* NaLiZnSe2 in C2/m: AM05 (remark: doubtful) m_h* (harmonic average over directions) 0.590 mₑ
* Mg12Zn2In3Ga in P-6: HSE06 DOS near E_F (about ±0.4 eV) 0.344 states/eV per atom, ΔE_mix vs. P-62m Mg₆ZnGa₂ and P-62m Mg₆ZnIn₂ 0.862 meV per atom
* trigonal Pu₂O₂S in No. 164, neutral Vac_{S}, 30-atom cell, from the pure elements: r2SCAN (remark: doubtful: it includes the strain energy of another functional's geometry) formation energy E_f 4.2 eV
* hexagonal InGaSeTe in No. 186, free-standing 2D crystal, 3 layers: r²SCAN+D3(BJ) energy of cleavage 0.3 J m-2
* alpha-Ti₂O₃, In_{Ti}, 1 in 16: PBEsol ΔE_sub 4.5 eV
* hexagonal Ru₃Ir in No. 187: r²SCAN+SOC DOS near E_F (about ±0.4 eV) 0.813 states/eV per atom
* cubic MgPtCuIn in No. 216: WC DOS near E_F (about ±0.4 eV) 0.315 states/eV per atom
* GaAl2In2BP6 in Cm: HSE06 computed band-gap energy 1.5 eV